Compound & Space group & Case & Functional & Remark & Result \\
\hline
an extra Zn atom in amorphous Ti42C17N41 & - & relaxed from the largest voids, mean over sites & RPBE on r2SCAN geometries & not checked against measurements; a learned potential made the glass & solution energy (against bulk Zn) 0.78 eV \\
low-density amorphous structure of InGaZnO$_4$ at 5.53 grams per cubic centimetre & - & Zn atom (bonded to 4 O; 3.42 Å from the defect) at an O vacancy holding one H (charge +1; as H on metal; the missing O was bonded to 3 Ga and 1 Zn; nearest metals Ga at 2.1 Å, Zn at 2.2 Å, Ga at 2.4 Å, Ga at 2.5 Å and Ga at 3.1 Å) & HSE06 on r2SCAN geometries & such values missed their lab check; a learned potential made the glass; the structure isn't a minimum in HSE06 & quadrupole coupling C_Q of ⁶⁷Zn -27.7 MHz \\
an isolated pair of neutral Cr and Pb atoms & - & lowest electronic state found, spin-unrestricted & scalar-relativistic r2SCAN & - & expectation value of S² (0.3 Å apart) 2.00; expectation value of S² (0.35 Å apart) 0.00; expectation value of S² (0.4 Å apart) 0.00; expectation value of S² (0.45 Å apart) 0.00; expectation value of S² (0.5 Å apart) 0.49; expectation value of S² (0.6 Å apart) 0.00 \\
bare Au(111) surface & - & ordered monolayer of the phosphonic acid C10H6F17O3P (R-PO(OH)2 → RPO3H* + ½ H2, R = 1H,1H,2H,2H-perfluorodecyl), surface density 3.43 molecules per nm², 1 in each cell & rev-vdW-DF2 & without the herringbone reconstruction & number of gauche bonds in the tails 0 per cell; mean number of bonds to the surface 2 per molecule; mean bond length from the molecule's O to the surface's Au 2.31 Å \\
amorphous SiO$_2$ with 4.1 Si-CH$_3$ groups/nm² & - & intact adsorbed 1,2,4-triazole, coverage 0.69 × 10¹⁴ cm⁻² & r2SCAN on r2SCAN+rVV10 geometries & one small patch, and a learned potential made the glass & shift of the vacuum level by the adsorbate (relative to the adsorbate-free surface) 0.24 eV \\
aqueous cleavage of the Si-N bond of Si(SiH3)(NH2)2-NHSiH3 (a cluster model of silicon-rich nitride) by F⁻ & - & 3 additional explicit H₂O, etchant at 1 mol L⁻¹, associative reaction path & r2SCAN-D4/SMD//B3LYP-D4 & this method missed its lab check; the vibrations don't confirm a saddle & Gibbs energy of the third transition state relative to the separated reactants (Si-N breaks, 25 °C) 69.2 kJ/mol \\
4H-SiC & - & phosphorus-fluorine pair ($\mathrm{P_{Si}}$–$\mathrm{F_{i}}$), 4H polytype, charge 0, on the Si site with 4 C at 1.88 to 1.89 Å, atom: P with 4 C at 1.82 to 1.85 Å, part of the defect & r2SCAN & - & Bader charge of P (ground state) 2.16 e \\
Hf(NEtMe)4 adsorbed on bare Cu2O(111) & - & coverage 0.81 per nm², intact & rev-vdW-DF2//r2SCAN+rVV10 & not checked against measurements & adsorption energy (negative if bound) -3.08 eV \\
Ti(NEt2)4 adsorbed on hydroxylated α-Al2O3(0001), with 15.3 bridging OH per nm² & - & non-dissociative adsorption, θ = 0.73 nm⁻² & HSE06-D3//r2SCAN+rVV10 & not checked against measurements & adsorption energy (negative if bound) -1.32 eV \\
monoclinic (P21/c) HfO2 & - & clamped to the polar phase's (001) plane at -1% biaxial strain, in its own lowest orientation & r2SCAN & not checked against measurements & energy relative to the polar Pca21 film -52.2 meV per formula unit \\
amorphous In-Ga oxide (In:Ga = 1:2) & - & O atom (bonded to 2 In and 1 Ga at 1.82 to 2.15 Å) (the higher in coupling of 2 such), defect-free, quenched sample 2 & HSE06 on r2SCAN geometries & such values missed their lab check; a learned potential made the glass & quadrupole coupling C_Q of ¹⁷O 4.96 MHz \\
Pt2Si & I4/mmm & r2SCAN structure & PBEsol & - & mean Fermi velocity 11.5 ×10⁵ m/s \\
dissociation of adsorbed MoO(OH)Cl into adsorbed Mo(OH)Cl and O on Mo/N-terminated β-Mo$_2$N(001) & - & - & rev-vdW-DF2 & this method puts whole depositions too far uphill & reaction energy (each species adsorbed separately) 0.67 eV \\
clean Ru(0001) surface & - & reaction Hf(NMe2)4 → C8H23HfN4* + H* (by C-H scission; Hf(NMe2)4 = tetrakis(dimethylamido)hafnium) at a full inhibitor layer of diethyl sulfide (bound by Et2S → C2H5S* + C2H5*; 2.5 per nm²), less one molecule per cell,, in-plane cell area 1.57 nm² & r2SCAN+rVV10 & the inhibitors move aside, over an unknown barrier & Bader charge of the reacting C atom at the transition state 0.23 e; Bader charge of the reacting H atom at the transition state -0.05 e \\
gaseous CrI & - & name: chromium monoiodide & binary-encounter-Bethe (BEB) theory on Hartree-Fock orbitals with an ωB97M-V threshold & not checked against measurements; its ionization threshold is unsure; Hartree-Fock's electronic state may differ from DFT's & total electron-impact ionization cross section at 8 eV 0.00379 Å²; total electron-impact ionization cross section at 10 eV 0.528 Å²; total electron-impact ionization cross section at 12 eV 1.88 Å²; total electron-impact ionization cross section at 15 eV 3.81 Å²; total electron-impact ionization cross section at 20 eV 6.13 Å²; total electron-impact ionization cross section at 30 eV 8.50 Å² \\
the reaction CH2CCH* → CH2C* + CH* on Al/Sc-terminated Al3Sc(111) & - & - & r2SCAN+rVV10//rev-vdW-DF2 & not checked against measurements & reaction energy (each species adsorbed separately) 0.22 eV \\
non-crystalline In-Zn oxide of metal composition In:Zn = 1:1 & - & O atom (neighbours Zn at 2.01 Å (which has 4 O), In at 2.07 Å (4 O), In at 2.20 Å (6 O); 2.69 Å from the defect) at an O vacancy (charge +2; the missing O was bonded to 2 In and 2 Zn; nearest metals Zn at 2.1 Å, In at 2.3 Å, In at 2.5 Å, Zn at 3.0 Å and Zn at 3.1 Å), broadened by 1 eV, energy scale aligned to the experimental peak of ZnO & LAK with a full core hole on r2SCAN geometries & such values missed their lab check; a learned potential made the glass & onset of the O K-edge absorption (where the cross-section reaches 0.25 Mb) 531.05 eV; centroid of the O K-edge absorption (over 528 to 548 eV) 538.03 eV; peak energy of the O K-edge absorption (1st of 3 peaks) 533.7 eV; peak energy of the O K-edge absorption (2nd of 3 peaks) 536.6 eV; peak energy of the O K-edge absorption (3rd of 3 peaks) 543.2 eV \\
isolated system of one neutral oxygen atom and one neutral molybdenum atom & - & lowest-energy electronic state found & scalar-relativistic r2SCAN & - & energy of the next electron configuration found above the lowest (0.15 Å apart) 0.09 eV; energy of the next electron configuration found above the lowest (0.7 Å apart) 0.70 eV; energy of the next electron configuration found above the lowest (0.8 Å apart) 0.17 eV; energy of the next electron configuration found above the lowest (0.9 Å apart) 0.71 eV; energy of the next electron configuration found above the lowest (1.1 Å apart) 0.86 eV; energy of the next electron configuration found above the lowest (1.2 Å apart) 0.54 eV \\
TiSi$_2$ & #70 & free-standing (001) nanofilm (thickness 1.07 nm), a < b < c, 5 atomic layers thick & RPBE on rescaled r2SCAN geometries & this method missed its lab check on elements' work functions & work function 3.56 eV \\
MoSi2 & I4/mmm & Pt migration by the vacancy mechanism, on Si's site, paired with a vacancy of Si, rich limits set by the pure elements or spontaneous vacancies, ignoring other compounds & RPBE on r2SCAN geometries & the same calculation in r2SCAN missed its lab check; may not be converged with the cell's size; an upper bound; diffusion in real samples may be far faster & activation energy of diffusion with equilibrium vacancies (Mo-rich) 2.04 eV; activation energy of diffusion with equilibrium vacancies (Si-rich) 2.73 eV \\
electron-impact fragmentation of SnH$_3$(NCO) gas into the positive ion SnH$_3$⁺ and the negative ion NCO⁻ & - & - & r2SCAN-D4//ωB97X-D3(BJ) & not checked against measurements & thermochemical threshold energy at 0 K 8.12 eV \\
In-Ga-Zn oxide (amorphous, 2:1:2 metal atomic ratio) & - & Ga atom (bonded to 4 O at 1.82 to 1.90 Å), non-defective cell, melt-quench realization 1 & HSE06 on r2SCAN geometries & such values missed their lab check; a learned potential made the glass & quadrupole coupling C_Q of ⁷¹Ga 18.4 MHz \\
Si(110) with H termination away from the reaction site & - & reaction Al(CH3)3(g) → Al(CH3)2* + CH3* (dissociative adsorption) at two bonded surface atoms (bare Si and bare Si), in-plane supercell area 1.25 nm² & RPBE//r2SCAN+rVV10 & r2SCAN+rVV10 missed its lab check on barriers; a barrierless path may exist; the saddle may be that of another motion & activation barrier (from the adsorbed state) 0.05 eV; transition-state energy (relative to the separated reactants) 0.02 eV; reverse barrier 1.64 eV \\
homogeneous gas-phase reaction in which Si(CH$_3$)$_3$(N(CH$_3$)$_2$) exchanges a ligand with AlH$_3$ to yield SiH(CH$_3$)$_2$(N(CH$_3$)$_2$) and AlH$_2$(CH$_3$) & - & - & ωB97X-D3(BJ) & - & Si-H distance (new bond in the first product) 1.49 Å; Si-H Mayer bond order (new bond in the first product) 0.94; Hirshfeld charge on the Si in the first product 0.39 e; Al-C distance (new bond in the second product) 1.95 Å; Al-C Mayer bond order (new bond in the second product) 1.07; Hirshfeld charge on the Al in the second product 0.52 e \\